{"formula": "MgWRh₂", "sg": "P4/mmm, no. 123", "xc": "PET-OMat-S (machine-learned potential)", "remark": "without LO-TO splitting", "top zone-centre optical mode [1/cm]": 293}
{"formula": "MgLa₂ZrO₆", "sg": "P2₁/c, no. 14", "xc": "MACE-MPA-0 (machine-learned potential)", "remark": "without LO-TO splitting", "top zone-centre optical mode [1/cm]": 641}
{"formula": "La3Pd", "sg": "Pnma", "xc": "DFT (PBEsol)", "remark": "without LO-TO splitting", "top zone-centre optical mode [1/cm]": 124}
{"formula": "Sc₂N", "sg": "R-3m, no. 166", "xc": "DFT (PBEsol)", "remark": "without LO-TO splitting", "top zone-centre optical mode [1/cm]": 478}
{"formula": "ZnReF₆", "sg": "R-3, no. 148", "xc": "DFT (PBEsol)", "remark": "without LO-TO splitting", "top zone-centre optical mode [1/cm]": 645}
{"formula": "Pd₄Au₃Al", "sg": "I4/mmm, no. 139", "xc": "PET-OMat-S (machine-learned potential)", "remark": "without LO-TO splitting", "top zone-centre optical mode [1/cm]": 213}
{"formula": "BaCaIrGa", "sg": "R3m", "xc": "DFT (PBEsol)", "remark": "without LO-TO splitting", "top zone-centre optical mode [1/cm]": 220}
{"formula": "ordered Mg₀.₂Zn₀.₈Rh", "sg": "P4/mmm, no. 123", "xc": "PET-OMAD-S (machine-learned potential)", "remark": "without LO-TO splitting", "top zone-centre optical mode [1/cm]": 313}
{"formula": "VMoF6", "sg": "R-3", "xc": "DFT (PBEsol)", "remark": "without LO-TO splitting", "top zone-centre optical mode [1/cm]": 502}
{"formula": "TiPt₂Zn₂", "sg": "C2/m, no. 12", "xc": "DFT (PBEsol)", "remark": "without LO-TO splitting", "top zone-centre optical mode [1/cm]": 252}
{"formula": "CaPtAuAl2", "sg": "P4/nmm", "xc": "PET-OMAD-S (machine-learned potential)", "remark": "without LO-TO splitting", "top zone-centre optical mode [1/cm]": 346}
{"formula": "Ta₃Ni₄", "sg": "I4/mmm, no. 139", "xc": "DFT (PBEsol)", "remark": "without LO-TO splitting", "top zone-centre optical mode [1/cm]": 247}